DFT results

Within DFT-r2SCAN, Ag3ZnIn (P21/m) is found to have a heat of formation of -0.03 eV per atom.
Within r2SCAN+U, NASICON-type MnTi4(PO4)6 is found to have a heat of formation of -2.80 eV per atom.
NiAu3 (P4/mmm) was studied in r2SCAN+rVV10, where its heat of formation equals 0.05 eV per atom.
Within DFT-r2SCAN, Cu(NH3)Cl (I213) is found to have a heat of formation of -0.51 eV per atom.
Rb4TeO5 (I4) was studied in DFT-r2SCAN, where its heat of formation equals -1.54 eV per atom.
Ca2Sn2Bi (Cmmm) (no spin) was studied in r2SCAN+rVV10, where its heat of formation equals -0.60 eV per atom.
Within HSEsol, rock-salt yttrium mononitride is found to have a heat of formation of -1.94 eV per atom. In the lab, it shows a formation enthalpy of -71.5 kcal/mol (fcc, 298 K).
Within DFT-r2SCAN, La5CS4 (I4/m) is found to have a heat of formation of -2.01 eV per atom.
Within r2SCAN+rVV10, Mg2Zn3SeS4 (I-4m2) is found to have a heat of formation of -1.18 eV per atom.
Within revTPSS, Pr3Ni4Si4 (Immm) is found to have a heat of formation of -0.76 eV per atom.
Within DFT-r2SCAN, 2H delafossite silver aluminum oxide is found to have a heat of formation of -2.17 eV per atom.
Within DFT-r2SCAN, Tc3Fe13 (Amm2) is found to have a heat of formation of 0.06 eV per atom.